Simulation summary

Calculations on the (110) surface of Ir₄Mn (I4/m) (8.5-Å-thick slab) with PBEsol (remark: not the ground state) yield a vacuum work function of 5.19 eV.
With r2SCAN, we obtain for a neutral lanthanum vacancy in a sheet of LaTe₂S (32 atoms/cell) (remark: doubtful) a vacuum work function of 5.29 eV.
Calculations on the (101̄0) surface of RhHfGe (P6̄2m) (22.7-Å-thick slab) with MS-B86bl yield a vacuum work function of 3.80 eV.
Calculations on the (101̄0) surface of Pd₂YSi (P6₃/mmc) (11.0-Å-thick slab) with HISS yield a vacuum work function of 3.42 eV.